| Formula | Symmetry | Functional | Result |
|---|---|---|---|
| Na2CuP | Cmcm, no. 63 | the study of doping limits (r2SCAN+rVV10, against HSE06's band edges) | n-type doping limit below the conduction-band bottom -0.66 eV; p-type doping limit above the valence-band top -0.91 eV; lower doping limit -0.91 eV |
| scheelite zirconium germanate | - | the study of doping limits (r2SCAN, against HSE06's band edges) | n-type doping limit below the conduction-band bottom 0.94 eV; p-type doping limit above the valence-band top 1.20 eV |